Simulation summary

* SbP in R3m, No. 160, neutral vacancy on the phosphorus sublattice, in the antimony-rich limit, using a cell of 32 atoms: MS0 (remark: doubtful: it includes the strain energy of another functional's geometry) formation energy 1.63 eV
* RbAgH2Br4 in I222, No. 23: LDA (remark: doubtful: it includes the strain energy of another functional's geometry) formation energy -0.97 eV per atom
* Y2VAsO8 in I-4m2, No. 119: WC formation energy -2.74 eV per atom
* Mn2CrCo6Ge3 in C2/m: N12 (remark: doubtful: it includes the strain energy of another functional's geometry) energy of mixing from MnCo2Ge and CrCo2Ge in the P4/mmm structure 3.359 meV/atom
* Rb2NaMnO4 in P21/m, No. 11, substitutional technetium on the manganese site, 1 out of 4: DD-RSH-CAM calculated gap between filled and empty levels 4.169 eV, largest spin moment on one atom 2.327 μB
* In2Te3 in R-3c, No. 167, (0001) slab, 13.3 Å thick film: HSE06 (remark: doubtful: it includes the strain energy of another functional's geometry) surface energy 0.05 J/m²
* In2Ga5As2Sb5 in Imm2, neutral Ga vacancy (site 2 of 3), 28-atom cell, from the pure elements: WC (remark: doubtful: it includes the strain energy of another functional's geometry) formation energy 2.37 eV
* LaY4As5 in C2/m, (110) surface, 7.8 Å film: rMS-RPBEl ionization potential 3.82 eV
* ZrIr2Zn in Fm-3m, neutral Zn-on-Ir antisite, 32-atom cell, from the pure elements: r2SCAN+SOC formation energy 1.18 eV
* BaAl2Ti2O8 in P-3, No. 147, (10-11) slab, 8.2 Å thick film: HSE06 surface energy 0.78 J/m²
* CsRb3Zn2Sn2 in Pm, No. 6, substitutional aluminum on the zinc site, 1 out of 8: vdW-DF2 (remark: doubtful: it includes the strain energy of another functional's geometry) substitution energy 0.56 eV
* TiPdZn2 in F-43m, No. 216, substitutional copper on the palladium site, 1 out of 8: OFR2 density of states within about 0.4 eV of the Fermi level 0.440 states/eV per atom